First-principles data

At the r2SCAN+rVV10 level, the reaction NH2* + aniline → NHPh* + NH3 (surface group's replacement) on NH₂/H-terminated AlN(101̄0) (one NH₂ per surface Al, one H per surface N) (simulation cell of area 0.93 nm²) shows a ΔE_ZPE for the forward barrier from the adsorbed state of 0.04 eV, a zero-point energy of the transition state relative to that of the isolated reactants of 0.04 eV, a change in zero-point energy upon adsorption, before any reaction of 0.00 eV and a zero-point energy correction to the reaction energy (separated reactants to separated products) of -0.07 eV.
According to r2SCAN+rVV10, the etch step (*Ge)(*Si)(*SiH)SiF + HF(g) + H2O(g) → (*Ge)(*Si)SiF2 + *SiH2 + H2O(g) (HF breaking the Si-Si dimer bond, with H2O as the proton's relay; Ge in place of one of the site's Si neighbours) on Si(100)-(2×1) surface with every surface dimer terminated by one H per atom (cell area 1.18 nm²) has a zero-point vibrational energy correction to the barrier from the adsorbed state of -0.04 eV, a zero-point correction to the apparent activation barrier, measured from the separated reactants of 0.12 eV, a zero-point correction to the co-adsorption energy of both molecules before reaction of 0.16 eV and a zero-point energy correction to the reaction energy, from separated reactants to separated products of 0.03 eV.
At the r2SCAN+rVV10 level, the reaction C2H2(g) → C2H2* (addition to dangling bonds; one C atom bonds to the bare site) at a bare Si atom on 4H-SiC(0001), otherwise H-terminated (Si-H at a neighbouring site, 0.98 nm² periodic surface cell) shows a zero-point correction to Ea from the adsorbed state of -0.01 eV, a ΔZPE of the transition state relative to the separated reactants of 0.00 eV, a ZPE(adsorbed state before reaction) − ZPE(separated reactants) of 0.02 eV and a zero-point vibrational contribution to the energy of reaction, with the separated reactants as the zero of energy and the product as the final state of 0.06 eV.
According to r2SCAN+rVV10, the etch step *HfF5 + *O + HF(g) + H2O(g) → *HfF5-F + *O-H + H2O(g) (HF splitting its H-F bond over HfF5 and O, with H2O as the proton's relay) on amorphous HfO₂ with 6.7 F/nm² (at a site where one Hf atom starts bonded to F at 1.89, F at 2.06, F at 2.09, F at 2.15, F at 2.16, O at 1.96 Å, 1.19 nm² cell) (remark: one patch of a glass that a learned potential made; one site of one small amorphous model; the saddle may be that of another motion; the surface is metastable, as it has a lower form) has a zero-point vibrational energy correction to the barrier from the adsorbed state of -0.02 eV and a zero-point correction to the apparent activation barrier, measured from the separated reactants of 0.17 eV.